We ran PBE on monoclinic Ti4N4SO (#8) (remark: doubtful: the cell and its end members may not have kept one structure) and found that its energy of mixing from Ti2N2O and Ti2N2S in the Cmc21 structure is 4.836 meV/atom.